Calculated properties

| formula | space group | system | theory | result |
|---|---|---|---|---|
| La4IrSb | P21/m | 193Ir Mössbauer spectrum | r²SCAN | quadrupole splitting (QS) at the Ir site 3.31 mm/s; zz component of the Ir electric-field-gradient tensor in its principal axis system 19.3 ×10²¹ V/m²; electric field gradient asymmetry η at the iridium nucleus 0.85 |
| AgAuZn | Imm2, #44 | gold-197 Mössbauer spectra | r²SCAN | quadrupole splitting (QS) at the Au site 0.70 mm/s; zz component of the Au electric-field-gradient tensor in its principal axis system 6.58 ×10²¹ V/m²; electric field gradient asymmetry η at the gold nucleus 0.15 |
| NiIr2Zn4 | I4/mmm, #139 | iridium-193 Mössbauer spectra | r²SCAN | quadrupole splitting (QS) at the Ir site -2.22 mm/s; zz component of the Ir electric-field-gradient tensor in its principal axis system -13.0 ×10²¹ V/m²; electric field gradient asymmetry η at the iridium nucleus 0.80 |
| YAu2Ga | R-3m, #166 | gold-197 Mössbauer spectra | r²SCAN | quadrupole splitting (QS) at the Au site 1.33 mm/s; zz component of the Au electric-field-gradient tensor in its principal axis system 12.5 ×10²¹ V/m²; electric field gradient asymmetry η at the gold nucleus 0.00 |
| YIrGe | Pnma, #62 | iridium-193 Mössbauer spectra | r²SCAN | quadrupole splitting (QS) at the Ir site 2.35 mm/s; zz component of the Ir electric-field-gradient tensor in its principal axis system 13.6 ×10²¹ V/m²; electric field gradient asymmetry η at the iridium nucleus 0.88 |
| LaAuSi | P-6m2, #187 | gold-197 Mössbauer spectra | r²SCAN | quadrupole splitting (QS) at the Au site 4.54 mm/s; zz component of the Au electric-field-gradient tensor in its principal axis system 42.8 ×10²¹ V/m²; electric field gradient asymmetry η at the gold nucleus 0.00 |
| La3Ir2Si4 | C2/m, #12 | iridium-193 Mössbauer spectra | r²SCAN | quadrupole splitting (QS) at the Ir site 4.98 mm/s; zz component of the Ir electric-field-gradient tensor in its principal axis system 29.5 ×10²¹ V/m²; electric field gradient asymmetry η at the iridium nucleus 0.77 |
| FrAuNpTe3 | Cmcm, #63 | gold-197 Mössbauer spectra | r²SCAN+rVV10 | quadrupole splitting (QS) at the Au site -0.56 mm/s; zz component of the Au electric-field-gradient tensor in its principal axis system -5.23 ×10²¹ V/m²; electric field gradient asymmetry η at the gold nucleus 0.23 |
| Ba2Au2Bi3 | C2/m, #12 | gold-197 Mössbauer spectra | r²SCAN+rVV10 | quadrupole splitting (QS) at the Au site 0.60 mm/s; zz component of the Au electric-field-gradient tensor in its principal axis system 5.64 ×10²¹ V/m²; electric field gradient asymmetry η at the gold nucleus 0.09 |
| Y4AuC2S | P-6m2, #187 | gold-197 Mössbauer spectra | r²SCAN | quadrupole splitting (QS) at the Au site 3.43 mm/s; zz component of the Au electric-field-gradient tensor in its principal axis system 32.4 ×10²¹ V/m²; electric field gradient asymmetry η at the gold nucleus 0.00 |
| La5Ir2O12 | C2/m, #12 | iridium-193 Mössbauer spectra | r²SCAN | quadrupole splitting (QS) at the Ir site -2.06 mm/s; zz component of the Ir electric-field-gradient tensor in its principal axis system -13.2 ×10²¹ V/m²; electric field gradient asymmetry η at the iridium nucleus 0.24 |
| YHfTiIr2 | I-4m2, #119 | iridium-193 Mössbauer spectra | r²SCAN | quadrupole splitting (QS) at the Ir site -2.65 mm/s; zz component of the Ir electric-field-gradient tensor in its principal axis system -17.1 ×10²¹ V/m²; electric field gradient asymmetry η at the iridium nucleus 0.19 |
| Ca2Rh3IrAs4 | P-4m2 | 193Ir Mössbauer spectrum | r²SCAN | quadrupole splitting (QS) at the Ir site -0.48 mm/s; zz component of the Ir electric-field-gradient tensor in its principal axis system -3.14 ×10²¹ V/m²; electric field gradient asymmetry η at the iridium nucleus 0.00 |
| TiIr4Zn2Ge | P4/mmm, #123 | iridium-193 Mössbauer spectra | r²SCAN | quadrupole splitting (QS) at the Ir site 0.38 mm/s; zz component of the Ir electric-field-gradient tensor in its principal axis system 2.49 ×10²¹ V/m²; electric field gradient asymmetry η at the iridium nucleus 0.16 |
| La4Ir3 | I-43d | 193Ir Mössbauer spectrum | r²SCAN | quadrupole splitting (QS) at the Ir site -3.64 mm/s; zz component of the Ir electric-field-gradient tensor in its principal axis system -23.6 ×10²¹ V/m²; electric field gradient asymmetry η at the iridium nucleus 0.00 |
| ZrIrZn11 | C2/m, #12 | iridium-193 Mössbauer spectra | r²SCAN | quadrupole splitting (QS) at the Ir site 0.69 mm/s; zz component of the Ir electric-field-gradient tensor in its principal axis system 3.90 ×10²¹ V/m²; electric field gradient asymmetry η at the iridium nucleus 1 |
| TmAu2 | I4/mmm | 197Au Mössbauer spectrum | r²SCAN | quadrupole splitting (QS) at the Au site -1.40 mm/s; zz component of the Au electric-field-gradient tensor in its principal axis system -13.2 ×10²¹ V/m²; electric field gradient asymmetry η at the gold nucleus 0.00 |
| FeNi2Au | Pmmm | 197Au Mössbauer spectrum | r²SCAN | quadrupole splitting (QS) at the Au site -1.13 mm/s; zz component of the Au electric-field-gradient tensor in its principal axis system -9.55 ×10²¹ V/m²; electric field gradient asymmetry η at the gold nucleus 0.86 |
| Mg2IrZn2 | C2/c, #15 | iridium-193 Mössbauer spectra | r²SCAN | quadrupole splitting (QS) at the Ir site 1.44 mm/s; zz component of the Ir electric-field-gradient tensor in its principal axis system 8.79 ×10²¹ V/m²; electric field gradient asymmetry η at the iridium nucleus 0.63 |
| YIrIn5 | P4/mmm | 193Ir Mössbauer spectrum | r²SCAN | quadrupole splitting (QS) at the Ir site 0.68 mm/s; zz component of the Ir electric-field-gradient tensor in its principal axis system 4.42 ×10²¹ V/m²; electric field gradient asymmetry η at the iridium nucleus 0.00 |
| LaIrAs | I41md, #109 | iridium-193 Mössbauer spectra | r²SCAN | quadrupole splitting (QS) at the Ir site 5.99 mm/s; zz component of the Ir electric-field-gradient tensor in its principal axis system 38.5 ×10²¹ V/m²; electric field gradient asymmetry η at the iridium nucleus 0.24 |
| Y3IrPtIn3 | P-6, #174 | iridium-193 Mössbauer spectra | r²SCAN | quadrupole splitting (QS) at the Ir site 5.14 mm/s; zz component of the Ir electric-field-gradient tensor in its principal axis system 33.3 ×10²¹ V/m²; electric field gradient asymmetry η at the iridium nucleus 0.00 |
| Yb2RhIrO6 | C2/m, #12 | iridium-193 Mössbauer spectra | r²SCAN | quadrupole splitting (QS) at the Ir site -2.53 mm/s; zz component of the Ir electric-field-gradient tensor in its principal axis system -16.4 ×10²¹ V/m²; electric field gradient asymmetry η at the iridium nucleus 0.04 |
| Y3AuSe2 | Immm, #71 | gold-197 Mössbauer spectra | r²SCAN+rVV10 | quadrupole splitting (QS) at the Au site 2.89 mm/s; zz component of the Au electric-field-gradient tensor in its principal axis system 25.8 ×10²¹ V/m²; electric field gradient asymmetry η at the gold nucleus 0.58 |